DFT results

r²SCAN run on InGaZnO₄ with an amorphous structure, Ga atom (bonded to 5 O; 2.55 Å from the defect) at interstitial H (charge -1; as a hydroxyl; nearest metals Ga at 2.6 Å, Zn at 2.6 Å, Zn at 2.8 Å, In at 2.9 Å and In at 3.1 Å) (remark: not checked against measurements; a learned potential made the glass; metals trap two of the electrons, and in HSE06 such forms are almost never as stable as charge +1; without the cell's charged background, about 0.2 eV higher per unit of positive charge; with the core hole its sign may differ) finished: initial-state Ga 1s binding energy relative to the average for gallium in the defect-free film = 0.14 eV, Ga 1s BE shift (initial state only, same atom, defective minus pristine) = -0.17 eV